- Al2O3 (R-3c), cleavage fracture on a (01-12) plane decorated with Si_Al substitutional defects, corundum-type structure, 2.05 Si per nm² or 1 per 2 primitive cells of the plane, neutral cell, cut between atomic planes 1.35 Å apart, with O outermost on both sides: HSE06 on r2SCAN geometries (remark: not checked against measurements; may depend on the slab's thickness) change in relaxed work of separation per Si atom (bulk-to-surface segregation energy, negative if embrittling) -2.75 eV, relative shift of the relaxed separation work from the pure-crystal value -24.8 %, relaxed W_sep (total for the two surfaces) 2.73 J m⁻²